ZrNi2In5 (space group I4/mmm)
functional: mBEEF
remark: doubtful: it includes the strain energy of another functional's geometry
ΔH_f: -0.26 eV/atom

Cs2PtBi2 (space group Cmcm)
functional: SCAN+rVV10
remark: doubtful: it includes the strain energy of another functional's geometry
ΔH_f: -0.45 eV/atom

NiGeP3 (space group Cc)
functional: r2SCAN+rVV10
ΔH_f: -0.23 eV/atom

Hf3Ti3Ni4Zn2 (space group I4/mmm)
functional: r²SCAN
ΔH_f: -0.29 eV/atom

Ti2W5C3N4 (space group P3m1)
functional: GAM
remark: doubtful: it includes the strain energy of another functional's geometry
ΔH_f: 0.15 eV/atom

Nb6CN2 (space group P-31m)
functional: vdW-DF3-opt2
remark: doubtful: it includes the strain energy of another functional's geometry
ΔH_f: -0.91 eV/atom

Fe16IrAu (space group C2/m)
functional: r²SCAN
remark: doubtful: it includes the strain energy of another functional's geometry
ΔH_f: 0.00 eV/atom

Co5Pd3 (space group I4/mmm)
functional: r2SCAN-L
remark: doubtful: it includes the strain energy of another functional's geometry
ΔH_f: 0.11 eV/atom

Ru9Ir5 (space group P3m1)
functional: PET-OMat-S (machine-learned potential)
ΔH_f: -0.01 eV/atom

SrYAuSe3 (space group P21/m)
functional: HSE06
ΔH_f: -1.66 eV/atom

Cs3AgF4 (space group Immm)
functional: HSE06
ΔH_f: -2.29 eV/atom

SrCaCo4B4 (space group F222)
functional: r²SCAN
ΔH_f: -0.26 eV/atom

Sn2PtSe6 (space group C2/m)
functional: LAK
remark: doubtful: it includes the strain energy of another functional's geometry
ΔH_f: -0.36 eV/atom

RbCuTe3 (space group C2/c)
functional: PBEsol
ΔH_f: -0.34 eV/atom

GaGe2Sb (space group I-42d)
functional: r2SCAN+SOC
remark: doubtful: it includes the strain energy of another functional's geometry
ΔH_f: -0.01 eV/atom

YbZn2As2 (space group P-3m1)
functional: rMS-RPBEl
remark: doubtful: it includes the strain energy of another functional's geometry
ΔH_f: -0.69 eV/atom